Computed values

tetragonal Ti₂TaGe (P4/mmm) by r2SCAN → ΔEf -0.4 eV/atom